DFT results

Within PBE, CoCuSbP (space group P3m1) (+2% biaxial strain in the (11-20) plane, other dimensions held) is found to have an average DOS within approximately ±0.2 eV of the Fermi level of 0.551 states/eV per atom, a Fermi-surface average of v$_F$ of 4.790 10⁵ m/s, a strain energy per atom of 8.309 meV per atom and an average in-plane stress (tensile positive) of 4.035 GPa.

InAlSb$_2$ (space group Cm) (-1% biaxial strain in the (100) plane) was studied in LDA (VWN), where its average DOS within approximately ±0.2 eV of the Fermi level equals 0.436 states/eV per atom.